{"formula": "Hf₂P₂S", "sg": "P-3m1", "xc": "DFT-PBE", "frequency of the lowest Γ-point optical mode (negative values denote imaginary frequencies) [cm⁻¹]": 53.79}